DFT results

[MACE-MPA-0 (machine-learned potential)] omega-phase Ti, aluminum on a lattice site (Al_Ti) (14-fold site), sublattice concentration 1/36: substitutional energy = -0.96 eV
[optB88-vdW] Ba3Ge2Si2 (space group Immm), As substituting for Si, 1 in 10 (remark: doubtful: it includes the strain energy of another functional's geometry): substitutional energy = -0.69 eV
[r²SCAN+SOC] OZr₃ (space group P6₃22, hexagonal), scandium atom occupying a zirconium lattice site (Sc_Zr), sublattice concentration 1/18 (remark: doubtful: it includes the strain energy of another functional's geometry): substitutional energy = -0.14 eV
[DFT (r2SCAN)] AlB2-type Si₂Y, magnesium atom occupying an yttrium lattice site (Mg_Y), sublattice concentration 1/8: substitutional energy = 2.81 eV
[hybrid DFT (HSE06)] Ge₃Y₅ (space group P6₃/mcm, hexagonal), magnesium atom occupying a germanium lattice site (Mg_Ge), sublattice concentration 1/12: substitutional energy = 3.23 eV
[N12] Ir₅V₃ (space group Amm2, orthorhombic), silver atom occupying an iridium lattice site (Ag_Ir) (site 2 of 3), sublattice concentration 1/20 (remark: doubtful: it includes the strain energy of another functional's geometry): substitutional energy = 1.84 eV
[r²SCAN+rVV10] Sr3ZnN (space group R-3m), Ni substituting for Zn, 1 in 7: substitutional energy = 1.32 eV
[DFT (r2SCAN)] Al₇AsGaN₇ (space group Pm, monoclinic), scandium atom occupying an aluminum lattice site (Sc_Al) (site 1 of 7), sublattice concentration 1/14: substitutional energy = -0.60 eV
[hybrid DFT (HSE06)] AuGe₃Sr₂ (space group Fmmm, orthorhombic), gallium atom occupying a germanium lattice site (Ga_Ge) (site 2 of 2), sublattice concentration 1/12: substitutional energy = -0.01 eV
[DFT (PBEsol)] BaGaO₈P₂ (space group C2/m, monoclinic), carbon atom occupying a phosphorus lattice site (C_P), sublattice concentration 1/8: substitutional energy = 6.10 eV
[rVV10] Nb2Mo2S3Se5 (space group P3m1), As substituting for Se (site 2 of 5), 1 in 15: substitutional energy = 1.33 eV
[DFT (PBEsol)] Ge₂K₂O₆Zn (space group C222₁, orthorhombic), aluminum atom occupying a zinc lattice site (Al_Zn), sublattice concentration 1/4: substitutional energy = -2.25 eV